Calculated properties

| compound | space group | functional | result |
|---|---|---|---|
| InV4Te8 | F-43m | r2SCAN+rVV10 | In-5s N(EF) per eV per In atom 0.001; In-5p N(EF) per eV per In atom 0.016; V-3d N(EF) per eV per V atom 0.16; Te-5s N(EF) per eV per Te atom 0.001; Te-5p N(EF) per eV per Te atom 0.023 |
| erythrosiderite (K2FeCl5·H2O) | - | r2SCAN+U | principal component of the electric field gradient at the potassium site 0.96 ×10²¹ V/m²; asymmetry parameter η of the K EFG tensor 0.35; abs(CQ) for K 1.39 MHz; highest nuclear quadrupole resonance frequency of potassium 0.711 MHz; principal component of the electric field gradient at the iron site 0.70 ×10²¹ V/m²; asymmetry parameter η of the Fe EFG tensor 0.80 |
| Zr5Sn3Se | P63/mcm | r2SCAN | interband ε2 averaged over 800–2500 nm 35 |
| C8H12N12 | P21/c | r2SCAN+rVV10 | average volume per atom 9 A^3/atom |
| C15H11Br2CuN2O | P-1 | r2SCAN+rVV10 | number of electrons in occupied 2p states per C atom 2.6; centre of gravity of the occupied C 2p states with respect to the top of the valence band -6.06 eV; number of electrons in occupied 2p states per O atom 4.6; centre of gravity of the occupied O 2p states with respect to the top of the valence band -5.05 eV; number of electrons in occupied 4p states per Br atom 5.3; centre of gravity of the occupied Br 4p states with respect to the top of the valence band -3.31 eV |
| Ba3RhAg | P21/m | r2SCAN | average volume per atom 40 A^3/atom |
| Li6Co2O7 | P-1 | r2SCAN+U shifted to the HSE06 gap | refractive index in the long-wavelength limit 2.38; electronic part of the relative permittivity (εel) 5.66; RI at 589 nm 2.70; zero-frequency electronic birefringence Δn(0) 0.216; double refraction for 589 nm light 0.467; photon energy at which the direct absorption coefficient reaches 1 μm⁻¹ 2.49 eV |
| Mg2Ge2As3P | C2 | r2SCAN | splitting of the top two valence bands 0.15 eV |
| Y4SiAs2S | P2/m | r2SCAN | formation energy per atom -1.7 eV/atom |
| SrEu2PdO5 | P4/mbm | r2SCAN | magnetic moment on the europium atom 5.99 Bohr magnetons; magnetic moment on the palladium atom -0.06 Bohr magnetons |
| Hf2V4Si3C3 | C2/c | r2SCAN | calculated bandgap energy 0.0 eV |
| FeAl2Se3S | P1 | r2SCAN | E_hull 18 meV atom⁻¹; atomisation energy per atom 4.07 eV/atom; density 3.80 g/cm3 |
| La2PdZn7 | P-4m2 | r2SCAN | number of electrons in occupied 5d states per La atom 2.7; lanthanum 5d band centre (filled states only, Fermi level at zero) -1.97 eV; number of electrons in occupied 4f states per La atom 0.2; lanthanum 4f band centre (filled states only, Fermi level at zero) -1.45 eV; number of electrons in occupied 4d states per Pd atom 9.5; palladium 4d band centre (filled states only, Fermi level at zero) -3.14 eV |
| Co2Sn | Pnma | r2SCAN | NN Co–Co separation 2.49 Å; nearest-neighbour Co–Sn distance 2.54 Å |
| Sc12Fe6Bi | Im-3 | r2SCAN | N(EF) with SOC 0.93 per eV per atom |
| TaNiS3 | P21/m | r2SCAN+rVV10 | average volume per atom 19 A^3/atom |
| C20H15N3O | P-1 | r2SCAN+rVV10 | E_hull 212 meV atom⁻¹; atomisation energy per atom 5.31 eV/atom; density 1.39 g/cm3 |
| SrCa2LaIn4 | R-3m | r2SCAN | abs(CQ) for Ca 0.225 MHz; highest nuclear quadrupole resonance frequency of calcium 0.048 MHz; principal component of the electric field gradient at the lanthanum site -2.79 ×10²¹ V/m²; asymmetry parameter η of the La EFG tensor 0.00; abs(CQ) for La 13.9 MHz; highest nuclear quadrupole resonance frequency of lanthanum 2.98 MHz |
| NpO(PO4) | Pnma | r2SCAN+U | magnetic moment per atom 0.0 Bohr magnetons per atom |
| Sr3Al2O5Cl2 | P212121 | r2SCAN | second-order elastic constant C11 143 GPa; second-order elastic constant C12 56.4 GPa; second-order elastic constant C13 60.4 GPa; second-order elastic constant C22 142 GPa; second-order elastic constant C23 58.9 GPa; second-order elastic constant C33 141 GPa |
| MgInSn2 | P4/mmm | r2SCAN | asymmetry parameter η of the Sn EFG tensor 0.00 |
| NbCuSn | Pnma | r2SCAN | ε″ (interband, 0.5 eV) 70; ε″ (interband, 0.75 eV) 45; ε″ (interband, 1 eV) 31; ε″ (interband, 1.25 eV) 26; ε″ (interband, 1.5 eV) 25; ε″ (interband, 2 eV) 21 |
| La3AgSn | C2/m | r2SCAN | ħω_p 2.08 eV; r.m.s. Fermi speed 2.49 ×10⁵ m/s; ρλ 30.4 ×10⁻¹⁶ Ω m²; ωp,min 1.84 eV; highest plasma frequency ωp in any direction 2.27 eV; ρλ along the most favorable axis 25.7 ×10⁻¹⁶ Ω m² |
| RbTl2USe4 | P2/m | r2SCAN+rVV10 | maximum spin moment within an atomic sphere 1.44 Bohr magnetons |